compound & space group & functional & energy of mixing from Pb4STe3 and Pb4SSe3 in the P4/mmm structure [meV/atom] \\
\hline
Pb$_{4}$SSe$_{2}$Te & #123 & DFT-r2SCAN & 11.3 \\